Calculated properties

Calculations on CaHfPt2 in P4/mmm with r2SCAN meta-GGA yield an average volume per atom of 20.0 A^3/atom.
Calculations on monoclinic Cu2HgO4 in No. 14 with r2SCAN meta-GGA yield an average volume per atom of 12.8 A^3/atom.